{"formula": "Ti3Au2C2", "sg": "R-3m", "case": "(0001) surface, sites: 1", "xc": "RPA, on RPBE's structures", "adsorption energy of F in the RPA [eV]": 0.35}